DFT results

Crystal; Space group; System; Functional; Result
MoAl; Pmma; -; DFT-PBEsol; "density of states N(E) averaged over approximately E_F ± 0.2 eV 0.556 states/eV per atom; mean magnitude of the group velocity on the Fermi surface 5.251 10⁵ m/s"
PtCoCu6; #123; biaxially strained by +1.6% in the (001) plane; DFT (LDA); "density of states N(E) averaged over approximately E_F ± 0.2 eV 0.773 states/eV per atom; spin polarization near E_F -58.31 %; largest local spin magnetic moment μ_spin 1.351 Bohr magnetons"
Mg4In4Sn; Cm; -; DFT-PBEsol; density of states N(E) averaged over approximately E_F ± 0.2 eV 0.416 states/eV per atom
MnCoAl; I4mm; -; DFT-PBEsol; "density of states N(E) averaged over approximately E_F ± 0.2 eV 0.994 states/eV per atom; mean magnitude of the group velocity on the Fermi surface 2.003 10⁵ m/s; spin polarization near E_F 39.53 %; VRH shear modulus G 87.90 GPa; Young's modulus E in the Hill approximation 222.6 GPa; second-order elastic constant C11 241.1 GPa"